Simulation summary

amorphous InGaZnO4, Ga atom (bonded to 4 O; 3.52 Å from the defect) at an O vacancy (charge +2; the missing O was bonded to 1 Ga and 3 Zn; nearest metals Zn at 2.1 Å, Zn at 2.1 Å, Ga at 2.1 Å, Zn at 2.3 Å and Ga at 3.1 Å) by LAK on r2SCAN geometries (remark: such values missed their lab check; a learned potential made the glass) → quadrupole coupling C_Q of ⁷¹Ga 16.4 MHz